| Compound | System | Method | Remark | Result |
|---|---|---|---|---|
| near-interface As dangling bond backed by Al, Ga and In (one each) in an Al2O3 on As-terminated In0.5Ga0.5As(001) stack | 1.1 Å into the In0.5Ga0.5As from interface 1, the upper As-terminated (001) face of In0.5Ga0.5As against Al2O3, total charge 0, reaction: among the atoms of As• + H2O, a step that breaks O-H and forms As-H | DFT-HSE06 | one path at one site in one model; a more direct path may be much lower; may include a change elsewhere in the stack; not checked against measurements | transition-state energy relative to the isolated neutral dangling bond and gas-phase H2O 0.14 eV |
| a-SiCN:H (21 at.% H, Si46N32C26H28) | one NH3 molecule, at the minimum-energy site of one simulation cell, centre 0.46 Å from the closest atom of the guest-free glass, closest contact H···N = 1.43 Å | rev-vdW-DF2 on r2SCAN+rVV10 geometries | not checked against measurements; the glass is a bond-switching model; bonds of the glass change; for the intact gas, which may also react with the glass; counted from a lower form of the glass | solution energy (relative to the free gas, negative if bound) -0.54 eV |
| amorphous Al2O3 | one Kr atom, at one cell's lowest site, centred 2.33 Å from the nearest atom of the undisturbed glass, closest contact Kr to Al 2.75 Å | rev-vdW-DF2 on r2SCAN+rVV10 geometries | not checked against measurements; a learned potential made the glass | solution energy (relative to the free gas, negative if bound) 1.44 eV |
| amorphous InGaZnO4 of low density (5.24 g/cm³) | H atom (of a hydroxyl; nearest O at 0.984 and 2.06 Å; its O has Ga at 1.96 Å (which has 4 O), Zn at 2.04 Å (5 O), In at 2.52 Å (6 O)) at interstitial H (charge +1; as a hydroxyl; nearest metals Ga at 2.4 Å, Zn at 2.5 Å, In at 2.9 Å, Zn at 2.9 Å and Zn at 3.0 Å) | HSE06 on r2SCAN geometries | such values missed their lab check, which had only other elements; a learned potential made the glass; includes a lasting rearrangement of the glass | C_Q(²H) 0.240 MHz; asymmetry parameter η of the electric field gradient tensor 0.04 |
| an extra Sn atom in amorphous Ru50Ta50 | relaxed from the largest voids, mean over sites | RPBE on r2SCAN geometries | the same calculation in r2SCAN missed its lab check; a learned potential made the glass; other atoms move most in some hops; some hops end in hardly any well; single hops understate the barrier to diffusion | minimum migration energy for one hop 1.55 eV |
| CH3CH2CH2 adsorbed on the Ni (111) facet | - | RPBE//rev-vdW-DF2 | the same calculation in rev-vdW-DF2 missed its lab check | E_form using CH4 gas and H2 gas as references 2.88 eV |
| sandwich of m-phase HfO2(010) between molybdenum (110) slabs (oxygen content raised by 5.6 atoms per nm²) | O vacancy (1.9 Å into the monoclinic HfO2(010) from the electrode's outer plane; nearest its centre are Mo at 2.0 Å, Hf at 2.0 Å and Hf at 2.1 Å) in a stack | PBEsol on r2SCAN geometries | atoms' shifts narrowly missed their lab check; one small model of the interface | defect-induced initial-state O 1s core-level shift for one atom 2.9 Å from the defect center 0.18 eV; defect-induced initial-state O 1s core-level shift for one atom 3.0 Å from the defect center 0.22 eV; defect-induced initial-state O 1s core-level shift for one atom 3.1 Å from the defect center 0.06 eV; defect-induced initial-state O 1s core-level shift for one atom 3.2 Å from the defect center 0.03 eV; defect-induced initial-state Mo 3d core-level shift for one atom 3.2 Å from the defect center 0.03 eV; defect-induced initial-state O 1s core-level shift for one atom 3.3 Å from the defect center 0.04 eV |
| titanium cluster (n = 2) on a bare RuO2(110) substrate | most stable isomer identified, with any surface reaction | DFT-PBEsol | the same calculation in r2SCAN+rVV10 missed its lab check; it reacts with the surface, and a lower structure may well be missing; the slab's magnetism may be an artefact | E_b/n relative to isolated adatoms (positive = attractive) 0.97 eV; E/atom above the bulk metal -3.46 eV; E_bind per atom, free-atom reference (positive = stable) 9.29 eV |
| germanium dangling bond back-bonded to three oxygen atoms near the interface of GeO2 with Ge(001) | 3.7 Å into the amorphous GeO2 from interface 2, total charge 0, reaction: Ge• + H2 → Ge-H + H | DFT-HSE06 | one path at one site in one model; not checked against measurements | E_a (forward) 1.21 eV; activation energy of the reverse reaction 0.21 eV; ΔE = E_final − E_initial 1.00 eV |
| near-interface O vacancy in SiO2/Si(110) | distance to interface 2 = 5.5 Å, in a-SiO2, Si coordination number 2 | DFT-HSE06 | one site in one model; one charge is only metastable; not converged with the cell's size; this method missed its lab check | thermodynamic charge-state transition energy (+2/+1) from the top of the silicon valence band -0.27 eV; E_c − E(+2/+1), Si 1.40 eV; trap energy E_T − E_V for the +2/+1 transition, with respect to the a-SiO2 valence band 3.32 eV; thermodynamic transition level (+2/+1), energy below the conduction band minimum of amorphous SiO2 4.15 eV; thermodynamic charge-state transition energy (+2/0) from the top of the silicon valence band -0.85 eV; E_c − E(+2/0), Si 1.98 eV |
| polar orthorhombic (Pca21) Hf0.5Zr0.5O2 with Ga on 6.25% of the cation sites and compensating vacancies on 1.56% of the O sites | (111) film at -1% biaxial strain, one quasi-random Hf15Zr15Ga2O63 cell | DFT-r2SCAN | not checked against measurements | lattice constant a 5.242 angstrom; lattice constant b 5.027 angstrom; unit-cell dimension along the c axis 5.055 angstrom |
| Al0.25Ga0.75N grown pseudomorphically on GaN(0001) | N atom (bonded to 1 H at 1.00 Å, 1 Al at 1.91 Å and 2 Ga at 1.97 Å; bonded to the added H; 6.4 Å into the Al0.25Ga0.75N from the interface at the Ga face (0001) of GaN) at interstitial H (charge +1; 5.4 Å into the Al0.25Ga0.75N from the interface at the Ga face (0001) of GaN) in a stack | r2SCAN ΔSCF on HSE06 geometries | atoms' shifts narrowly missed their lab check; one small model of the interface; the alloy is an ordered stand-in; includes this model's interface dipole | N 1s BE shift (reference: mean line position inside defect-free GaN) 1.27 eV |
| amorphous In-Ga-Zn-O (In:Ga:Zn = 2:1:3) | Ga atom (bonded to 4 O; 2.76 Å from the defect) at an O vacancy (charge +2; the missing O was bonded to 2 In, 1 Ga and 1 Zn; nearest metals In at 2.4 Å, In at 2.5 Å, Zn at 2.6 Å, Ga at 2.8 Å and Zn at 2.9 Å) | LAK on r2SCAN geometries | such values missed their lab check; a learned potential made the glass | ⁷¹Ga quadrupole coupling C_Q (eQV_zz/h) 29.8 MHz |
| gaseous SnH2(NMe2)2 | name: bis(dimethylamido)dihydridotin | ωB97M-V//ωB97X-D3(BJ) | not checked against measurements; the ion is at best metastable | adiabatic EA -0.02 eV; vertical detachment energy (VDE) of the anion 1.35 eV |
| α-cristobalite SiO2(101) with 4.9 single silanols per nm² | reaction O-Mo(NMe2)3* → O-MoH(NMe2)2* + MeN=CH2 (β-hydride elimination; following O-H* + Mo(NMe2)4 → O-Mo(NMe2)3* + HNMe2; the grafted Mo is bonded to one O of the surface), 1.63 nm² cell | RPBE//r2SCAN+rVV10 | not checked against measurements; a structure isn't fully relaxed | reaction energy to the separated products 1.33 eV; product desorption energy 0.53 eV |
| free pair of neutral potassium and vanadium atoms | most stable electronic state found, plus sign indicates excess positive charge on the V side | scalar-relativistic r2SCAN | - | μ at 0.5 Å separation 2.45 D; μ at 0.6 Å separation 2.33 D; μ at 0.7 Å separation 2.15 D; μ at 0.8 Å separation 1.19 D; μ at 0.9 Å separation 1.18 D; μ at 1 Å separation 0.36 D |
| h-boron nitride | point defect Cr_{i} | DD-RSH-CAM | a lower state may be missing; this method missed its lab check on levels | zero-phonon line for electron capture in charge state +2 4.37 eV; E_rel (e⁻ capture at q = +2) 0.73 eV; mean phonon energy E_ph for capture of an electron by the +2 charge state 101 meV; classical barrier for nonradiative electron capture in the +2 charge state 4.55 eV; luminescence peak if a centre of charge +2 captures an electron radiatively 3.64 eV; emission FWHM at 300 K for electron capture in charge state +2 0.65 eV |
| clean CoSi2(111) whose top three atomic planes are Si, Co and Si, in that order | H2 adsorbed, A = 1.10 nm² per cell | r2SCAN+rVV10 | - | change in the cell's dipole moment on adsorption (positive if its positive end points outward) 0.00 e Å; ΔWF upon adsorption -0.01 eV; ΔZPE for adsorption 0.01 eV; molar entropy of adsorption (harmonic) at 250 °C and 1 bar -38 J/(mol K) |
| oxygen-vacancy–hydrogen complex near the interface of an amorphous HfO2 film on amorphous InGaZnO4 | at a depth of 1.0 Å in amorphous InGaZnO4 from interface 1 | HISS | one site in one model; one charge is only metastable; the glass itself may hold the carrier; the passivant doesn't stay bonded at the defect; includes a wider rearrangement of the stack; its depth differs with its charge; the same calculation in HSE06 missed its lab check | trap energy E_T − E_V for the +3/+1 transition, with respect to the a-InGaZnO4 valence band 3.93 eV; trap energy E_T − E_V for the +1/-1 transition, with respect to the a-InGaZnO4 valence band 4.32 eV |
| cyclo[C(CH3)CH2CH2CH2CH] adsorbed on Sc/Si-terminated ScSi(010) (axes c < a < b) | - | rev-vdW-DF2 | the program warned about an electronic state | change in zero-point energy upon adsorption -0.01 eV; total net Bader charge summed over the adsorbate atoms -0.23 e; adsorption-induced work function shift Δφ for a surface area of 1.16 nm² per adsorbate -0.45 eV; highest unscaled harmonic adsorbate frequency ω_max 3016 cm-1 |
| rock-salt magnesia | point defect Li_{Mg}, defects of charge -1, ignoring scattering from mobile carriers | r2SCAN + T-matrix and Boltzmann transport | this method missed its lab check on dopants that give free carriers; the defect's scattering is probably a little low | lattice heat conductivity for 1 × 10¹⁷ defects per cubic centimetre at 300 K 53.8 W m-1 K-1; 300 K lattice thermal conductivity at a defect density of 1E18 cm-3 53.7 W m-1 K-1; lattice thermal conductivity at 300 K for a defect concentration of 1 × 10¹⁹ cm⁻³ 53.2 W m-1 K-1; lattice contribution to the thermal conductivity at 300 K with 1 × 10²⁰ defects per cm³ 49.2 W m-1 K-1; lattice thermal conductivity at 300 K for a defect concentration of 1 × 10²¹ cm⁻³ 34.3 W m-1 K-1 |
| OCHNCHO adsorbed on Cu(111) | - | r2SCAN+rVV10//rev-vdW-DF2 | the same calculation in rev-vdW-DF2 missed its lab check | formation energy (gas-phase reference states: H2O, CH4, NH3, H2) 3.33 eV |
| protolytic elimination of HCl from SiCl4 + (CH3)3CNH2 to form SiCl3NHC(CH3)3 in the gas phase | - | ωB97M-V//ωB97X-D3(BJ) | - | quantum tunnelling correction factor at 100 °C from the Eckart model for the highest transition state 1; quantum tunnelling correction factor at 200 °C from the Eckart model for the highest transition state 1; quantum tunnelling correction factor at 300 °C from the Eckart model for the highest transition state 1; quantum tunnelling correction factor at 400 °C from the Eckart model for the highest transition state 1 |
| clean (100) surface of tungsten | one impact of a neutral 8 eV He atom, incident along the normal, on a line that passes 0.19 Å from W 1.5 Å below the top and 0.21 Å from W 4.7 Å below the top, slab at 0 K, depths below the host's highest atom, negative above it | r2SCAN molecular dynamics | one trajectory, not a mean | distance from the impinging particle to its closest neighbor after 22.7 fs of simulation time 1.49 angstrom; distance from the impinging particle to its closest neighbor after 27.7 fs of simulation time 1.74 angstrom; distance from the impinging particle to its closest neighbor after 31.8 fs of simulation time 1.76 angstrom; distance from the impinging particle to its closest neighbor after 35.5 fs of simulation time 2.09 angstrom; distance from the impinging particle to its closest neighbor after 42.5 fs of simulation time 3.08 angstrom; distance from the impinging particle to its closest neighbor after 46 fs of simulation time 3.65 angstrom |